Al2 Ni1 Ru1 (P4/mmm) | LDA+SOC | density of electronic states g(E) within roughly 0.2 eV on either side of the Fermi level 0.351 states/eV per atom